First-principles data

Within HSE06-D3(BJ)//r²SCAN+rVV10, the reaction O-Mo(NtBu)2(NMe2)* + H2O + H2O → O-Mo(NtBu)2(OH)* + HNMe2 + H2O (co-reactant's ligand exchange; following O-H* + Mo(NtBu)2(NMe2)2 → O-Mo(NtBu)2(NMe2)* + HNMe2; the grafted Mo is bonded to one O of the surface) on low-cristobalite SiO2(101) with 4.9 single silanol groups per square nanometre (1.63 nm² simulation cell) (remark: not checked against measurements) is found to have a coadsorption energy Eco-ads of both molecules before they react, negative if bound of -0.61 eV, a net reaction energy including product desorption, from separated reactants to separated products of 0.26 eV, an E(separated products, best site found) − E(separated reactants) of 0.00 eV, a reaction energy excluding product desorption (separated reactants to adsorbed products) of -1.27 eV and an energy cost of releasing both volatile products from the surface into the gas phase of 1.53 eV.